Calculations on a neutral O vacancy (6-fold site) in KNbO3 in Amm2 (30-atom cell, from the pure elements) with MACE-MPA-0 (machine-learned potential) yield a formation enthalpy of 4.52 eV.